Calculated properties

An H atom (neighbours Zn at 1.78 Å (which has 3 O); nearest O at 2.42 and 2.65 Å; H at 2.17 Å) with the most spin in its sphere at an O vacancy holding two H (charge +1; as two H on metals; the missing O was bonded to 1 In and 3 Zn; nearest metals Zn at 1.8 Å, In at 2.0 Å, Zn at 2.1 Å, Zn at 3.0 Å and Zn at 3.1 Å) in a-InGaZnO4 at a low density of 4.75 g/cm³ was studied in r²SCAN (remark: a learned potential made the glass; the structure isn't a minimum in HSE06; this form is never the stable one in HSE06), where its integrated s spin density within the atom's PAW sphere equals 0.275 electrons.